Calculated properties

Experiment gives unstrained Al6Mn (Cmcm) a band gap of 0 eV (metallic, no gap). DFT-HSE06 predicts that Al6Mn [Cmcm, no. 63] (ε_[010] = -2.4%, uniaxial) has a calculated band gap of 0.00 eV.

DFT-r2SCAN predicts that CdCu2SiS2Se2 [C2, no. 5] (+0.75% shear deformation between [100] and [010]) has a calculated band gap of 1.07 eV.

mTASK predicts that lithium niobite (LiNbO2) [P63/mmc, no. 194] (ε_[1-100] = +3%, uniaxial) has a calculated band gap of 1.79 eV.

DFT-HSE06 gives Sn4Rh [P3121, no. 152] (at 2 GPa) a calculated band gap of 0.00 eV.

vdW-DF2 gives CuCo2W [I4/mmm, no. 139] (at 5 GPa) a calculated band gap of 0.00 eV.

mBEEF predicts that Hf5N4 [I4/m, no. 87] (under biaxial strain of -1.2% in the (110) plane) has a calculated band gap of 0.00 eV.

Measurements on CsGeTaS5 (triclinic) at ambient pressure find a band gap of 1.99 eV. DFT-HSE06 predicts that CsGeTaS5 [P-1, no. 2] (at 3 GPa) has a calculated band gap of 1.47 eV.

DFT-HSE06 predicts that PtNi3La4O10 [P-1, no. 2] (under biaxial strain of -2% in the (001) plane) has a calculated band gap of 2.80 eV.

HSE12 gives Sn2CuPd2Au [P3m1, no. 156] (ε_[1-100] = -0.5%, uniaxial) a calculated band gap of 0.00 eV.

DFT-HSE06 predicts that ZnNi3Hf4 [P4/mmm, no. 123] has a calculated band gap of 0.00 eV.

When BS (rhombohedral (r-BS), R-3m) is measured, the optical gap is 3.1 eV (powder, absorption onset at 400 nm, p-type, UV-vis absorption). HSEsol gives boron monosulfide (BS) [Fmm2, no. 42] (with the lattice vectors of BSe) a calculated band gap of 2.45 eV.

DD-RSH-CAM gives CaLiP [P63/mmc] a calculated band gap of 1.87 eV.

Measurements on IrNb3 (Pm-3n) find a band gap of 0 eV (A15, a metal, no gap). DFT-PBEsol predicts that IrNb3 [Pm-3n, no. 223] has a calculated band gap of 0.00 eV.

PBE0 gives C50H48N6S2 [P-1] a calculated band gap of 1.76 eV.

LAK predicts that InAgAuCu [F-43m, no. 216] (with the lattice vectors of PdAuAgIn) has a calculated band gap of 0.00 eV.

evGW@r²SCAN gives cubic potassium hexafluoroaluminate (under biaxial strain of +1% in the (001) plane) a calculated band gap of 11.77 eV.

r²SCAN+rVV10 gives MnK2Se2 [Ibam, no. 72] (remark: not the ground state) a calculated band gap of 1.89 eV.

M06-SX predicts that Fe5CuSe8 [F-43m, no. 216] (remark: doubtful) has a calculated band gap of 0.00 eV.

DFT-r2SCAN gives Hg2Zn3MgS6 [P1, no. 1] a calculated band gap of 1.72 eV.

DFT-HSE06 gives Ga4CdAs4Se [Cm, no. 8] (with the lattice vectors of CdGa4P4Se) a calculated band gap of 1.82 eV.

DFT-HSE06 predicts that Al12Pt3Co [P4/mmm, no. 123] (-2.25% (001) biaxial strain, out-of-plane dimension fixed) has a calculated band gap of 0.00 eV.

PBEsol+DMFT gives Fe2Sr2NaN3 [C2/c, no. 15] (ε_[100] = -3%, uniaxial) a calculated band gap of 0.00 eV.

OFR2 predicts that HfRu3C [Pm-3m] has a calculated band gap of 0.00 eV.

Measurements on HfN (Fm-3m) find a band gap of 0 eV (a metal, no gap). vdW-DF-cx predicts that hafnium nitride (HfN) [P63/mmc, no. 194] (initial structure: P63/mmc) has a calculated band gap of 0.00 eV.